Sc3Ru2Ni [Cmmm]; r2SCAN+rVV10; formation energy per atom: -0.60 eV/atom
Ta-Co-Cu compound TaCoCu4 [F-43m, no. 216]; PET-OMat-S (machine-learned potential); formation energy per atom: 0.10 eV/atom
CaMg2S3 [P-3m1]; PBEsol+D3(BJ); formation energy per atom: -1.87 eV/atom
Sc3RuGa2Al3 [P-62m]; PBEsol; formation energy per atom: -0.68 eV/atom
InAl3P3Sb [P3m1]; r2SCAN; formation energy per atom: -0.47 eV/atom
Sr-Ca-Zn compound SrCa2Zn [P4mm, no. 99]; HSE06; formation energy per atom: -0.08 eV/atom
FeC2N2SeS [Cm, no. 8]; OFR2 (remark: not the ground state; doubtful: it includes the strain energy of another functional's geometry); formation energy per atom: 0.21 eV/atom
Sc6Se3TeO2 [C2/m, no. 12]; TM (remark: doubtful: it includes the strain energy of another functional's geometry); formation energy per atom: -1.80 eV/atom
Ta-Ir-Al compound Ta2IrAl3 [P6_3/mmc, no. 194]; HSE06; formation energy per atom: -0.69 eV/atom
SnPb3Cl4I4 [P1]; LDA; formation energy per atom: -1.09 eV/atom
Al5P3As2 [Cm]; HSE06; formation energy per atom: -0.69 eV/atom
ScInSe2 [Amm2]; HSE06; formation energy per atom: -1.10 eV/atom
strontium aluminum niobate (Sr2AlNbO6) [Fm-3m, no. 225]; TM; formation energy per atom: -3.16 eV/atom
Cs2AsCl5 [I4mm, no. 107]; TPSS; formation energy per atom: -1.43 eV/atom
VK2Br3F [Immm, no. 71]; PBEsol (remark: not the ground state); formation energy per atom: -1.72 eV/atom
barium silver sulfide (BaAg2S2) [I4_1/amd, no. 141]; PBEsol; formation energy per atom: -0.91 eV/atom
Ag2ZnGeTe4 [I-4]; HSE06; formation energy per atom: -0.28 eV/atom
Y-Zr-In compound YZrIn [P6_3/mmc, no. 194]; PET-OMat-S (machine-learned potential); formation energy per atom: -0.24 eV/atom
Ba-Pd-Ag-In compound BaPdAgIn [R3m, no. 160]; WC; formation energy per atom: -0.46 eV/atom
Mo-Rh-Pt-Al compound MoRhPt2Al4 [P4mm, no. 99]; r2SCAN; formation energy per atom: -0.78 eV/atom
Au2GeSSe2 [Cmc2_1, no. 36]; rev-vdW-DF2 (remark: doubtful: it includes the strain energy of another functional's geometry); formation energy per atom: -0.06 eV/atom
Ru-Au-Al compound Ru2AuAl3 [Cmmm, no. 65]; LDA (remark: doubtful: it includes the strain energy of another functional's geometry); formation energy per atom: -0.67 eV/atom
La-Cu-In compound La4CuIn [P4/mmm, no. 123]; rev-vdW-DF2 (remark: doubtful: it includes the strain energy of another functional's geometry); formation energy per atom: -0.18 eV/atom
GaLaOS2 [Pbcm, no. 57]; PBEsol; formation energy per atom: -1.97 eV/atom
Ge3Sn [R3m, no. 160]; PBEsol; formation energy per atom: 0.05 eV/atom
potassium copper antimonide (K3Cu3Sb2) [R-3m, no. 166]; LDA; formation energy per atom: -0.21 eV/atom
Nb-Ir-Cu-Pt compound NbIrCuPt [Pmmm, no. 47]; r2SCAN; formation energy per atom: -0.37 eV/atom
Mn2FePt9 [P-3m1]; optB88-vdW (remark: doubtful: it includes the strain energy of another functional's geometry); formation energy per atom: -0.27 eV/atom
PbZn4SSe4 [I-4m2]; PET-OMAD-S+D3(BJ) (machine-learned potential); formation energy per atom: -0.53 eV/atom
V-Ru-Ni-Sn compound V2RuNiSn2 [I-42d, no. 122]; MACE-MPA-0 (machine-learned potential); formation energy per atom: -0.07 eV/atom
Ti3Al [P63/mmc]; TM (remark: doubtful: it includes the strain energy of another functional's geometry); formation energy per atom: -0.29 eV/atom [lab value: formation enthalpy = -101.2 kJ/mol (from fcc Al and alpha-Ti)]
scandium zinc rhodium oxide (ScZnRhO4) [Imma, no. 74]; PBEsol; formation energy per atom: -1.99 eV/atom